Simulation summary

We ran HSE06 hybrid DFT on a (100) slab of Ta2WMn [Pmma, #51] (8.9 Å thick) and found that its calculated energy gap is 0.0 eV.

When Pt6Ir4AlCo [Amm2] is calculated with r2SCAN meta-GGA (remark: not the ground state), the density is 19.30 g/cm^3, the avg. NN distance rNN is 2.691 Å, the unit-cell parameter a is 7.803 Å, the b-axis lattice constant is 3.857 Å, the c lattice constant is 11.58 Å and the mean Al–neighbor distance (12 nearest neighbors) is 2.723 Å.

We ran rev-vdW-DF2 on TaSeS [Pm, #6] and found that its mean atomic volume is 20 Å³/atom.

We ran r2SCAN meta-GGA on the (010) surface of Sc6As5Se [C2/m] (17.2 Å film) and found that its work function φ is 3.9 eV.

When Ta6W5Al [Immm, #71] is calculated with PET-OMat-S (machine-learned potential) (remark: without LO-TO splitting), the highest-frequency Γ mode without LO–TO splitting is 301 cm-1.

When a substitutional W impurity at the Cu site in chalcopyrite copper aluminum telluride (substituted fraction x = 1/8) is calculated with HLE17, the total spin moment per cell is 1.004 μ_B and the maximum local spin moment is 0.558 μ_B.

When a neutral Mo-on-vanadium antisite in V2MoFe [P4/mmm, #123] (periodic cell with 32 atoms) is calculated with r2SCAN+rVV10, the density of electronic states g(E) within roughly 0.4 eV on either side of the Fermi level is 0.784 states/eV per atom.

When Si substituting for In in Zr2InN [P63/mmc] (1 in 8) is calculated with PET-OMat-S (machine-learned potential), the substitutional energy is 0.1 eV.

When a (010) slab of η-AuSn4 [Ccce, #68] (5.9 Å thick) is calculated with r2SCAN+D3(BJ)+SOC, the surface energy is 0.5 J/m².

We ran HSE06 hybrid DFT on a (100) slab of HfVGe [P4/nmm, #129] (11.0 Å thick) (remark: doubtful: it includes the strain energy of another functional's geometry) and found that its surface energy is 2.7 J/m².

When a substitutional Cr impurity at the vanadium site in MAX-phase V2GaC (substituted fraction x = 1/16) is calculated with r2SCAN meta-GGA, the substitutional energy is 1.2 eV.

When Br substituting for O in Ba2ScIrO6 [Fm-3m] (1 in 18) is calculated with GGA-PBEsol, the density of electronic states g(E) within roughly 0.4 eV on either side of the Fermi level is 0.433 states/eV per atom.

We ran HISS+SOC on a (110) slab of CuGaGe [F-43m, #216] (10.2 Å thick) (remark: doubtful: it includes the strain energy of another functional's geometry) and found that its surface energy is 0.8 J/m².

We ran r2SCAN meta-GGA on a neutral vacant Ir site (12-fold site) in Sc2Ir5P2 [P4/mmm, #123] (relative to the pure elements, supercell of 36 atoms) and found that its formation enthalpy is 2.1 eV.

When the (110) surface of Rb3RhH6 [Fm-3m] (6.1 Å film) is calculated with optB86b-vdW, the ionization energy is 3.2 eV.

When Ca4BiSb3Se8F4 [I4mm, #107] is calculated with rev-vdW-DF2, the E_f is -1.8 eV/atom.

We ran TM on Y3NiPtAg3 [P-62c, #190] and found that its density of electronic states g(E) within roughly 0.4 eV on either side of the Fermi level is 0.625 states/eV per atom.

We ran r2SCAN meta-GGA on the (001) surface of Cu7GaAl4 [P-1] (12.6 Å film) and found that its surface energy is 1.1 J/m².

We ran rVV10 on a sheet of 1T-NbTe2 [P-3m1] (4 layers) and found that its density of electronic states g(E) within roughly 0.2 eV on either side of the Fermi level is 0.712 states/eV per atom.

We ran r2SCAN meta-GGA on Ca2Sn2Se3S [I4/mmm, #139] and found that its Debye characteristic temperature from elastic data is 286.6 K.

We ran mBEEF on a sheet of Hf3S5Te [P31m] (1 layer) (remark: doubtful: it includes the strain energy of another functional's geometry) and found that its E_f is -1.6 eV/atom.

We ran r2SCAN+D3(BJ)-ATM on TiVRhGa [F-43m, #216] and found that its E_f is -0.7 eV/atom.

As measured, BaGe2 (Pnma) has a band gap of 1.0 eV (orthorhombic). We ran DSH on orthorhombic barium digermanide and found that its calculated widest band gap in the vicinity of the Fermi level is 1.092 eV and its calculated HOMO-LUMO gap is 1.092 eV.

When NbMo3 [P4/mmm, #123] is calculated with r2SCAN+SOC, the density of electronic states g(E) within roughly 0.4 eV on either side of the Fermi level is 0.503 states/eV per atom.